Computed values

formula; space group; system; method; remark; result
CaNi2P2O8; R-3; Ba substituting for Ca, 1 in 4; PBEsol+U; -; "net μ_spin per cell 0.000 Bohr magnetons; maximum local spin moment 1.726 Bohr magnetons"
cubic KTaO₃; -; Mo_Ta center, sublattice concentration 1/8; GGA-PBEsol; doubtful; "net μ_spin per cell 0.333 Bohr magnetons; maximum local spin moment 0.149 Bohr magnetons"
Mo1 S1 Te3 W1; P3m1, trigonal; Br_S center (next to 3 Mo), sublattice concentration 1/6; rVV10; doubtful; "net μ_spin per cell 0.387 Bohr magnetons; maximum local spin moment 0.104 Bohr magnetons"
Rb2OsF6; P-3m1; neutral Cu interstitial, 27-atom cell; r²SCAN+rVV10; -; "net μ_spin per cell 5 Bohr magnetons; maximum local spin moment 1.173 Bohr magnetons"
Ba2VN3; Cmcm; neutral V vacancy, 36-atom cell; GGA-PBEsol; -; "net μ_spin per cell 5 Bohr magnetons; maximum local spin moment 0.968 Bohr magnetons"
Fr₂NaRhF₆ (francium sodium rhodium fluoride); Fm3̄m, cubic; S_F center, sublattice concentration 1/18; GGA-PBEsol; doubtful; "net μ_spin per cell 0.333 Bohr magnetons; maximum local spin moment 0.151 Bohr magnetons"
LiNbO3-type ZnTiO3; R3c; Re substituting for Ti, 1 in 8; r²SCAN; -; net μ_spin per cell 3 Bohr magnetons
FrLiWO4; I-4; neutral W vacancy, 28-atom cell; r²SCAN; doubtful: the cell's symmetry or starting geometry may have kept it from a lower structure; "net μ_spin per cell 6 Bohr magnetons; maximum local spin moment 1.274 Bohr magnetons"
Ca1 H4 O4 P2; C2/c, monoclinic; neutral v_H center (site 1 of 2), periodic cell with 66 atoms; LDA; -; "net μ_spin per cell 1 Bohr magnetons; maximum local spin moment 0.226 Bohr magnetons"
Mn₂PdN (manganese palladium nitride); C2/m, monoclinic; C_N center, sublattice concentration 1/8; HSE12s; -; "net μ_spin per cell 0.635 Bohr magnetons; maximum local spin moment 3.842 Bohr magnetons"
Mg₃Cd₂ZnSe₆ (magnesium cadmium zinc selenide); P3m1, trigonal; As_Se center (next to 1 Mg and 3 Zn), sublattice concentration 1/24; GGA-PBEsol; doubtful: the cell isn't fully relaxed; "net μ_spin per cell 0.777 Bohr magnetons; maximum local spin moment 0.234 Bohr magnetons"
LiNbO3-type ZnSnO₃; R3c, rhombohedral; Mn_Sn center, sublattice concentration 1/8; GGA-PBEsol; -; "net μ_spin per cell 3 Bohr magnetons; maximum local spin moment 2.555 Bohr magnetons"